Computed values

| crystal | symmetry | system | theory | remark | DFT-r2SCAN energy of side-by-side CH₄ dissociation products [eV] |
|---|---|---|---|---|---|
| η-MgZn₂ | - | (101̄0) face | r2SCAN | on (10−10), C next to Zn, H to Mg and Zn | 0.39 |
| orthorhombic MgPt₄Au | Cmmm, no. 65 | (131) face | r2SCAN | on (131), nearest to Pt | 0.12 |
| PrNi5B2 | Immm | (103) surface | r2SCAN | on (103), next to Ni and Pr | -0.29 |
| PrRhGe | Pnma | (101) surface | r2SCAN | on (101), C next to Pr, H to Rh | 0.24 |
| chalcopyrite silver gallium diselenide | - | (110) face | r2SCAN | on (110), C next to Ga, H to Se | 0.53 |
| tetragonal GdIn | P4/mmm, no. 123 | (110) face | r2SCAN | on (110), C next to Gd, H to Gd and In | 0.33 |
| SrTa2Ir2 | I4/mmm | (001) surface | r2SCAN | on (001), next to Ir | -1.11 |
| AcMg3Zn2 | P6/mmm | (11-20) surface | r2SCAN | on the Ac3MgZn2 side of (11−20), C next to Ac, H to Ac and Mg | -0.51 |
| orthorhombic Ca₅Al₂Sb₆ | Pbam, no. 55 | (041) face | r2SCAN | on (041), C next to Ca, H to Sb | 1.11 |
| SrNbO3 | Pnma | (010) surface | r2SCAN | on the SrO side of (010), C next to Sr, H to O | 0.67 |
| cubic AlCr₄Se₈ | F4̄3m, no. 216 | (100) face | r2SCAN | on (100), nearest to Se | 1.71 |
| cubic Sc₄Ni₃Ir | Im3̄m, no. 229 | (110) face | r2SCAN | on the ScNi side of (110), next to Ni and Sc | -0.75 |
| ThMnAl | Imma | (121) surface | r2SCAN | on (121), next to Mn and Th | -0.56 |
| monoclinic Mg₂ZnTe₃ | Cc, no. 9 | (010) face | r2SCAN | on (010), C next to Zn, H to Te | 1.69 |
| tetragonal Sc₁₁Ge₁₀ | I4/mmm, no. 139 | (101) face | r2SCAN | on the ScGe side of (101), nearest to Sc | -0.88 |
| orthorhombic Sr₂Mn₂O₅ | Pbam, no. 55 | (130) face | r2SCAN | on (130), C next to Mn, H to O | 0.13 |
| Cu2MgSiSeS3 | Pmn21 | (010) surface | r2SCAN | on (010), C next to Cu, H to Cu and S | 2.15 |
| Y5Si3 | P63/mcm | (0001) surface | r2SCAN | on (0001), next to Y | -1.63 |
| CaCu5-type YFe₅ | P6/mmm, no. 191 | (101̄0) face | r2SCAN | on the YFe side of (10−10), next to Fe and Y | -0.91 |
| tetragonal CaTa₂Ir₂ | I4/mmm, no. 139 | (001) face | r2SCAN | on (001), C next to Ir, H to Ir and Ta | -0.42 |